DFT results

Calculations on GaBP2 (Cm) with r²SCAN yield a formation energy of -0.26 eV/atom.
Calculations on gamma-PbGe4O9 with r²SCAN yield a formation energy of -1.74 eV/atom.
Calculations on TaPt2 intermetallic (Immm, orthorhombic) with PBEsol+SOC (remark: doubtful: it includes the strain energy of another functional's geometry) yield a formation energy of -0.73 eV/atom.
Calculations on MoNb intermetallic (Fd-3m, cubic) with PET-OMAD-S (machine-learned potential) yield a formation energy of -0.08 eV/atom.
Calculations on Ag3TaSSe3 (R3m) with MACE-MPA-0+D3(BJ) (machine-learned potential) yield a formation energy of -0.34 eV/atom.
With RPA@r2SCAN, we obtain for TiIr (Cmmm) a formation energy of -0.89 eV/atom.
With r2SCAN+rVV10, we obtain for Bi2Ga2STe5 (R3m, rhombohedral) a formation energy of -0.24 eV/atom.
Calculations on InAl3As3Sb (P3m1, trigonal) with LAK yield a formation energy of -0.41 eV/atom.
Calculations on cubic double perovskite Sr2AlNbO6 with vdW-DF2 yield a formation energy of -3.41 eV/atom.
With vdW-DF-C09, we obtain for K2CdGeO4 (I-4, tetragonal) a formation energy of -1.74 eV/atom.
With PET-OMat-S (machine-learned potential), we obtain for Sr2Zn3NiSi4N2 (C222, orthorhombic) a formation energy of -0.49 eV/atom.
With LDA, we obtain for PbSnSTe (P2/m, monoclinic) a formation energy of -0.40 eV/atom.